First-principles data

Crystal, Symmetry, Functional, Formation energy [eV/atom]
VSbO4 (vanadium antimonate), P21/m, r²SCAN+D4, -2.10
Li2RhGa, F-43m, r2SCAN, -0.49